Calculated properties

r2SCAN on HSE06 geometries gives the Ti–Ga complex (TiMg–GaMg) in periclase (magnesia) (charge 0, spin 1/2, about C2v symmetry, nucleus: Mg with 6 O at 2.01 to 2.12 Å, 5.0 Å from the atom with the most spin, mean of 2 alike) (remark: this charge is never the stable one) a ²⁵Mg quadrupolar coupling constant CQ of -5.18 MHz and a Voronoi spin population of the atom of -0.001 electrons.